WZn in P21/m was studied in PBEsol, where its density of states within about 0.2 eV of the Fermi energy equals 0.324 states/eV per atom, its Drude ħω_p (rms average over x, y and z) equals 4.276 eV and its ⟨ρλ⟩ (orientational average) equals 16.26 10⁻¹⁶ Ω m².
Ca2Pd3Si in R-3m, rhombohedral was studied in LDA, where its density of states within about 0.2 eV of the Fermi energy equals 0.340 states/eV per atom.